Compound; Space group; System; Theory; Remark; Formation enthalpy [eV]
triclinic Ni₂TiHfSi₈; #1; neutral Si vacancy (VSi) (site 1 of 8), relative to the pure elements, supercell of 36 atoms; MACE-MPA-0 (machine-learned potential); doubtful: a label or description may not fit the structure that was computed; 0.39
trigonal Y₄CNS₂; #164; neutral S antisite on the N site (SN), relative to the pure elements, supercell of 32 atoms; GGA-PBEsol; doubtful; 0.00
TiTaNbCo9; Amm2; neutral Co vacancy (next to 8 Co, 2 Nb and 2 Ta), 24-atom cell, from the pure elements; r²SCAN; doubtful: the cells may differ in a second way, such as a distortion that only some of them made, so their differences needn't come from the stated change; 0.79
monoclinic RhIr₃Si₄; #6; neutral interstitial Ir (Irᵢ), relative to the pure elements, supercell of 32 atoms; HSE; doubtful: it includes the strain energy of another functional's geometry; 2.64